First-principles data

monoclinic ordered Sn0.5Ge0.5Te (Cm); HSE06; calculated band gap 0.46 eV
monoclinic ordered Ga0.5ScAl0.5BN3 (Cm); PBE; Γ-point frequency of the computational cell's topmost phonon branch 1066 cm^-1
alpha-BaSnP2O8, phosphorus-site silicon (Si_P), 12.5% Si substitution; PBE; calculated largest energy gap near the Fermi level 3.594 eV; calculated E_LUMO − E_HOMO 0.000 eV; vs experimental value: undoped BaSnP2O8 (C2/m): optical gap 3.65 eV (UV absorption edge, UV-Vis absorption)
triclinic Na8TiSiO8 (P1); SevenNet-0 (machine-learned potential); speed of sound (shear waves, polycrystal) 3.230 km/s; θ_D from elastic constants 445.5 K
Fe5Ni2 (C2/m), (100) surface, 4.1 Å film; PBEsol; average nearest-neighbor distance ⟨d_NN⟩ 2.366 Å; film thickness measured between the outermost atomic centers 3.041 Å; shortest nearest-neighbor distance 2.303 Å
trigonal TiTaNb2N4 (P3m1), tantalum-site zirconium (Zr_Ta), 1 out of 4; r2SCAN+SOC (remark: doubtful: it includes the strain energy of another functional's geometry); substitution energy E_sub -0.92 eV
trigonal InGa2As2Sb(11-20) (P3m1), 6.4 Å thick film; PBEsol; electron affinity χ 4.53 eV
rhombohedral V6BiSb3 (R3m); r2SCAN; crystallographic density D_x 8.106 g/cm^3; average nearest-neighbor distance ⟨d_NN⟩ 2.669 Å; cell length a 5.550 Å; unit-cell edge length c 20.27 Å; mean bond length at the Sb site for 6-fold coordination 2.769 Å; mean bond length at the Bi site for 6-fold coordination 2.782 Å